First-principles data

A surface Ti atom (bonded to 8 Si, and to N of the adsorbate; 0.2 Å above the adsorbate-free surface's top heavy atom; one of 3 alike) beside reacted Ta(NMe2)5 (split into C8H24N4Ta (on Si and Ti) and C2H6N (on Ti)) on bare C54-TiSi2(001) (coverage 0.64 per nm²) was studied in r2SCAN+rVV10 (remark: the thin slab distorts; the surface is metastable, as it has a lower form; other products may be lower), where its min. Ti-Si bond distance equals 2.63 angstrom, its longest Ti–Si bond length equals 2.87 angstrom and its bond length between surface Ti and adsorbate N equals 1.99 angstrom.